orthorhombic Si₂N₂O (110) on a TiO₂ (101) (I4₁/amd) substrate | r2SCAN+rVV10 | work of separation 1.53 J/m² | shortest distance across 1.68 Å | interface dipole 0.98 eV
interface of InGaP (In content 6.25%) with In₀.₁₂₅Al₀.₈₁₂₅Ga₀.₀₆₂₅P, pseudomorphic on AlAs₀.₂₅P₀.₇₅(001) | HSE06+SOC | electron barrier from the first layer into the second -0.359 eV | hole barrier from the first layer into the second 0.494 eV | computed first layer's gap 2.074 eV | computed second layer's gap 2.208 eV
pyrochlore Gd₂Sn₂O₇ (110) on top of monoclinic HfS₃ (001) | r2SCAN+rVV10 with HSE06 band edges (remark: 4f levels left out) | valence offset (film less substrate) -0.13 eV | conduction offset (film less substrate) 2.49 eV
interface of AlP with AlGaP (Al content 62.5%), pseudomorphic on AlP(001) | HSE06+SOC | electron barrier from the first layer into the second 0.206 eV | hole barrier from the first layer into the second -0.232 eV | computed first layer's gap 2.250 eV | computed second layer's gap 2.224 eV
P-3m1 HfS2(0001) on Pnma SrTa2O6(101) | r2SCAN+rVV10 with HSE06 band edges | valence offset (film less substrate) 1.52 eV | conduction offset (film less substrate) -1.44 eV
Pm-3m CoAl(100) on P21/c ZnAs2(100) | r2SCAN+rVV10 | shortest distance across 2.26 Å | interface dipole 0.49 eV
cubic GaSb (110) on top of orthorhombic SrGd₂O₄ (001) | r2SCAN+rVV10 with HSE06 band edges (remark: 4f levels left out) | valence offset (film less substrate) 2.95 eV | conduction offset (film less substrate) -1.53 eV
Tl(0001) on Pb-ended PbTiO3(100) (tetragonal perovskite structure) | r2SCAN+rVV10 (remark: this method failed a lab check: a work of adhesion's change between two substrates) | work of separation 0.50 J/m² | work of adhesion (at most twice the metal's surface energy) 0.50 J/m² | contact angle 86 degrees